Simulation summary

Within DFT-r2SCAN, Pd5SiSb (P4/mmm) is found to have an interband ε2 (0.5 eV) of 67, an interband ε2 (0.75 eV) of 60, an interband ε2 (1 eV) of 44, an interband ε2 (1.25 eV) of 30, an interband ε2 (1.5 eV) of 25 and an interband ε2 (2 eV) of 17.
Within DFT-r2SCAN, SrZn2Si2 (P4/nmm, no. 129) is found to have an interband ε2 (0.5 eV) of 33, an interband ε2 (0.75 eV) of 24, an interband ε2 (1 eV) of 14, an interband ε2 (1.25 eV) of 7.7, an interband ε2 (1.5 eV) of 6.4 and an interband ε2 (2 eV) of 14.